We ran PBEsol on the band of the Si-O stretch of OH bonded to Si (mixed with the motion of the slab's own bonds; the highest in wavenumber of 3 such; one mode per cell) at the reacting site after the step O-H* + Si(nPr)(OMe)3 → O-Si(OMe)3* + C3H8 on α-cristobalite SiO2(101) with 4.9 single silanols per nm² (1.6 nm² cell) (remark: not checked against measurements; the product may have lower forms; rough, from few k-points) and found that its infrared band strength per cell, summed over the two in-plane axes is 47 km/mol.
We ran PBEsol on the band of the antisymmetric Ge-H stretch of GeH3 bonded to Ge (mixed with the antisymmetric Ge-H stretch of GeH3 bonded to Si; 2 modes per cell) at the reacting site after the step Ge2H6(g) → GeH3* + GeH3* (at the two atoms of one dimer (bare Si and bare Ge)) on otherwise H-passivated Si(001)-(2×1) surface (cell covering 2.4 square nanometres) (remark: not checked against measurements; the product may have lower forms) and found that its integrated IR absorption intensity per cell, polarised along the surface normal is 15 km/mol.